Calculated properties

Task: estimate the r2SCAN result for the Ti-W compound TiW3 in Fm-3m (at a temperature of 300 K) (remark: metallic, and in good metals electrons carry most of the heat; the lattice part leaves out scattering by electrons, so may be too high).
Answer: electronic thermal conductivity by Wiedemann Franz at 300 K 97 W/(m K), lattice thermal conductivity 66 W/(m K), isotopically pure lattice thermal conductivity 69 W/(m K), lattice thermal conductivity in 100 nm grains 25 W/(m K), lattice thermal diffusivity 27 mm²/s, isochoric heat capacity 2.45 MJ/(m³ K) and heat capacity weighted anharmonic linewidth percent of frequency 0.16

Task: estimate the r2SCAN+SOC result for conduction electrons in SbO(AsO4) in C2/c.
Answer: Seebeck coefficient at 900 K (doping 1e+18 per cm³) -532 μV/K, Seebeck coefficient at 900 K (doping 1e+19 per cm³) -336 μV/K and Seebeck coefficient at 900 K (doping 1e+20 per cm³) -155 μV/K

Task: estimate the r2SCAN result for the Pd-Cu compound Pd7Cu in Fm-3m.
Answer: energy of formation -0.03 eV per atom

Task: estimate the r2SCAN result for Pb3O4 (red lead) in Pbam.
Answer: calculated least direct gap with spin-orbit coupling 1.88 eV

Q: What does r2SCAN give for La2ZnTiO6 in P21/c (at 300 K)?
A: The frequency below which heat is carried in 100 nm grains (50%) is 66 cm-1 and the frequency below which heat is carried in 100 nm grains (90%) is 224 cm-1.

Q: What does r2SCAN give for Cu2Al2Se3S in C2 (at 600 K)?
A: The lattice thermal conductivity (a) is 2.7 W/(m K), the lattice thermal conductivity (b) is 2.5 W/(m K) and the lattice thermal conductivity (c) is 2.5 W/(m K).

Task: estimate the r2SCAN+SOC result for holes in Mo2Sb2O11 in R-3m.
Answer: Seebeck coefficient at 600 K (doping 1e+18 per cm³) 812 μV/K, Seebeck coefficient at 600 K (doping 1e+19 per cm³) 614 μV/K, Seebeck coefficient at 600 K (doping 1e+20 per cm³) 417 μV/K and Seebeck coefficient at 600 K (doping 1e+21 per cm³) 224 μV/K

Task: estimate the HSE06+SOC result for electrons in Ge3Si13 in P1.
Answer: Seebeck coefficient at 300 K (doping 1e+18 per cm³) -498 μV/K, Seebeck coefficient at 300 K (doping 1e+19 per cm³) -302 μV/K, Seebeck coefficient at 300 K (doping 1e+20 per cm³) -127 μV/K and Seebeck coefficient at 300 K (doping 1e+21 per cm³) -41 μV/K

Task: estimate the r2SCAN and HSE06 result for gadolinium zirconium oxide (Gd4Zr3O12) in P1 (remark: signs depend on the cell's orientation).
Answer: piezoelectric stress coefficient (e11) -0.17 C/m², piezoelectric stress coefficient (e12) -0.19 C/m², piezoelectric stress coefficient (e13) -0.23 C/m², piezoelectric stress coefficient (e14) 0.05 C/m², piezoelectric stress coefficient (e15) 0.11 C/m² and piezoelectric stress coefficient (e16) 0.10 C/m²

Task: estimate the r2SCAN+rVV10 result for CrGeS3 in P2_1/m (at a temperature of 300 K).
Answer: lattice thermal conductivity (a) 9.6 W/(m K), lattice thermal conductivity (b) 14 W/(m K) and lattice thermal conductivity (c) 1.4 W/(m K)

Q: What does r2SCAN give for tantalum iridium indium antimonide (Ta2Ir2InSb) in I-42d (at a temperature of 600 K)?
A: The frequency below which heat is carried (50%) is 65 cm-1 and the frequency below which heat is carried (90%) is 128 cm-1.

Task: estimate the HSE06 result for barium neodymium zinc sulfide (BaNd2ZnS5) in I4/mcm.
Answer: electronic permittivity 6.12, refractive index 2.47, birefringence 0.045, reflectance below the gap 0.180 and electronic polarisability 32.0 Å³ per formula unit

Task: estimate the r2SCAN+SOC result for holes in CaHfGeO5 in C2/c.
Answer: highest power factor over relaxation time (300 K) 28 ×10¹⁰ W/(m K² s), highest power factor over relaxation time (600 K) 38 ×10¹⁰ W/(m K² s) and highest power factor over relaxation time (900 K) 41 ×10¹⁰ W/(m K² s)

Task: estimate the r2SCAN result for the Ga 2p XPS peak of molybdenum gallium carbide (Mo2Ga2C) in P6_3/mmc (reference: gallium, in space group 64).
Answer: binding energy from the Fermi level 1116.15 eV, binding energy shift -0.25 eV, initial state part of the shift -0.38 eV and screening part of the shift 0.13 eV

Task: estimate the r2SCAN result for Zr2Cd in I4/mmm.
Answer: highest phonon energy 27 meV

Q: What does r2SCAN+U give for InGeWO6 in P4_2nm (at a temperature of 300 K)?
A: The cubic forces at classical thermal displacements percent of harmonic is 13, the four phonon percent of heat carrying phonons scattering is 3 and the tunnelling percent of conductivity is 3.